Simulation summary

(101) face of α-cristobalite (SiO2) bearing 4.9 single silanols (≡Si–OH) per square nanometre, reaction O-SiHMe2* + H2O → O-SiMe2(OH)* + H2 (co-reactant's ligand exchange; following O-H* + SiH2Me2 → O-SiHMe2* + H2; the grafted Si is bonded to one O of the surface), 1.63 nm² cell / r2SCAN+rVV10 (remark: charges from the smooth valence density) / net charge on the reacting Si atom from Bader analysis of the transition state: 2.96 e